AM05 predicts that Pt5AgP in P4/mmm has an electronic density of states near the Fermi level (within about 0.2 eV) of 0.755 states/eV per atom. mBEEF predicts that Mo2S3 in P2_1/m, #11 (+2.25% biaxial strain in the (001) plane) (remark: doubtful: the average over energy may be far from the value at the Fermi level itself, and can even change the other way) has an electronic density of states near the Fermi level (within about 0.2 eV) of 0.383 states/eV per atom. WC gives LaPt in P63/mmc an electronic density of states near the Fermi level (within about 0.2 eV) of 0.557 states/eV per atom, a Fermi-surface average of vF of 5.979 10⁵ m/s, a polycrystalline shear modulus in the Voigt-Reuss-Hill approximation of 24.55 GPa, an isotropic Young's modulus in the Voigt–Reuss–Hill (VRH) scheme of 67.62 GPa, a C11 of 125.3 GPa and a C12 of 87.71 GPa. DFT-LDA gives NaCl-type GaTe (at 2 GPa) an electronic density of states near the Fermi level (within about 0.2 eV) of 0.359 states/eV per atom and a Fermi-surface average of vF of 12.56 10⁵ m/s. DFT-LDA gives Rh2AgGe in Fm-3m an electronic density of states near the Fermi level (within about 0.2 eV) of 0.423 states/eV per atom and a Fermi-surface average of vF of 4.834 10⁵ m/s. GGA-PBEsol gives CsMnOSe in P4/nmm, #129 (remark: not the ground state) an electronic density of states near the Fermi level (within about 0.2 eV) of 0.733 states/eV per atom, a spin polarization around the Fermi energy of 98.30 % and a maximum local spin moment of 3.806 μ_B. GGA-PBEsol predicts that W2S3 in P2_1/m, #11 (-0.5% biaxial strain in the (001) plane) has an electronic density of states near the Fermi level (within about 0.2 eV) of 0.402 states/eV per atom, an E_strain of 0.656 meV atom⁻¹ and a direction-averaged in-plane stress σip (positive for tension) of -1.153 GPa. vdW-DF3-opt2 predicts that Cu2PbS2Te in Imm2 (at 1.5 GPa) has an electronic density of states near the Fermi level (within about 0.2 eV) of 0.704 states/eV per atom.